Compound & Space group & experimental value & Method & Remark & Result \\
\hline
La2Cu2O2TeS & P4mm & - & HSE06 hybrid DFT & - & calculated direct band gap 2.30 eV; calculated electronic band gap E_g with SOC included 2.12 eV; calculated direct band gap with SOC 2.12 eV \\
Lu3Ni2Ge3 & Cmcm & - & r2SCAN meta-GGA & metallic, and in good metals electrons carry most of the heat & B/G 1.52; speed of longitudinal sound waves 4.58 km s⁻¹; transverse sound velocity 2.71 km s⁻¹; average elastic wave velocity v_m 3.00 km s⁻¹; T_Debye 342 K; minimal lattice thermal conductivity (k_min) 0.82 W m-1 K-1 \\
C16H8F6O2 & P2_1/c & - & r2SCAN+rVV10 & - & formation enthalpy -0.5 eV/atom \\
Ba5 Eu1 & Cmmm & - & r2SCAN meta-GGA & - & avg. Bader vol. (Ba) 59.8 Å^3; avg. Bader vol. (Eu) 79.0 Å^3 \\
Sr3Ge2Si2 & C2/m & - & r2SCAN meta-GGA & - & nearest-neighbour Ge–Si distance 2.41 Å; nearest-neighbour Sr–Si distance 3.11 Å \\
La5 Sc3 & Cmmm & - & r2SCAN meta-GGA & - & K_0 32 GPa \\
Ba3Ag3Al8 & Immm & - & r2SCAN meta-GGA & - & nearest-neighbour Ag–Al distance 2.60 Å; nearest-neighbour Al–Al distance 2.65 Å; nearest-neighbour Ba–Ag distance 3.46 Å; nearest-neighbour Ba–Ba distance 3.83 Å \\
Ni5Ga4Al & P4/mmm & - & r2SCAN meta-GGA & - & interband ε_2 averaged over 800–2500 nm 2.8 \\
Fe6 Ga6 Tb1 & Immm & - & r2SCAN meta-GGA & - & per-atom electron population of the occupied Ga(4p) states 2.3; E_F-referenced center of mass of the occupied Ga 4p partial DOS -3.49 eV \\
C3H6O2 & P2_1/c & - & r2SCAN with spin–orbit coupling & - & energy separation of the spin-split valence bands 0.00 meV; VB spin-splitting coefficient α 0.00 eV Å; spin-orbit-induced spin splitting in the conduction band 0.00 meV; spin-splitting coefficient α_CB 0.00 eV Å \\
Cl4 Hg3 Te1 & Pbca & Cl4 Hg3 Te1 (orthorhombic): density 6.52 g/cm³ & r2SCAN+rVV10 & - & energy above the convex hull 0.0 meV atom⁻¹; cohesive energy E_c 1.99 eV/atom; ρ 6.61 g/cm^3; heat of formation with spin-orbit effects included -0.734 eV/atom \\
Bi1 Mg15 & P-6m2 & - & r2SCAN meta-GGA & - & ε_2 at 3 eV excluding the intraband (Drude) term 3.9; ε_2 at 5 eV excluding the intraband (Drude) term 0.85 \\
Al2 Ga3 Zn2 & Immm & - & r2SCAN meta-GGA & - & absorption cross section per unit volume of a small sphere in water from 400 to 700 nm 4.9 μm²/μm³; absorption cross section per unit volume of a small sphere in water from 700 to 1350 nm 1.5 μm²/μm³ \\
As1 K1 Ra1 S4 & P2_1/m & - & r2SCAN+rVV10 & - & band center ε_3p − E_VBM of occupied S states -1.64 eV \\
Cs2Rb2PuO6 & C2/m & - & r2SCAN meta-GGA & - & nearest-neighbour Pu–O distance 1.96 Å; nearest-neighbour Rb–O distance 2.81 Å; nearest-neighbour Cs–O distance 2.94 Å \\
Au5 Sr1 & P6/mmm & - & r2SCAN meta-GGA & - & λ at the reflectance dip 660 nm; reflectance at the dip 61 % \\
SrSO4 (strontium sulphate) & I4_1/a & SrSO4 (Pnma): formation enthalpy -2.5101 eV/atom (298 K) & r2SCAN meta-GGA & - & formation enthalpy -2.4 eV/atom \\
K2 O5 Os1 Sr1 & Immm & - & HSE06 hybrid DFT & - & calculated direct band gap 1.37 eV \\
Nb10Ge7 & P-3m1 & - & r2SCAN meta-GGA & - & calculated band gap E_g 0.0 eV \\
ZrRh6Ge4 & P-6m2 & - & r2SCAN meta-GGA & - & zirconium electric field gradient (V_zz) -4.20 ×10²¹ V/m²; η of the EFG at Zr 0.00; abs(C_Q) for Zr 17.9 MHz; highest Zr NQR frequency 5.37 MHz \\
Cu2 Hg1 S3 Sn1 Te1 & Cm & - & HSE06 hybrid DFT & - & calculated direct band gap 0.52 eV; calculated electronic band gap E_g with SOC included 0.49 eV; calculated direct band gap with SOC 0.49 eV \\
Cu2 Hf2 Sn1 & P4/mbm & - & r2SCAN meta-GGA & - & average Hf Bader charge 1.48 e; average Cu Bader charge -1.14 e; average Sn Bader charge -0.67 e \\
Bi1 Ca1 Mg14 & Amm2 & - & r2SCAN meta-GGA & - & calcium electric field gradient (V_zz) 0.67 ×10²¹ V/m²; η of the EFG at Ca 0.49; abs(C_Q) for Ca 0.659 MHz; highest Ca NQR frequency 0.138 MHz; bismuth electric field gradient (V_zz) -45.3 ×10²¹ V/m²; η of the EFG at Bi 0.69 \\
B3 Ba1 Cs1 O6 & P321 & - & r2SCAN with spin–orbit coupling & - & energy separation of the spin-split valence bands 0.00 meV; spin-orbit-induced spin splitting in the conduction band 0.00 meV \\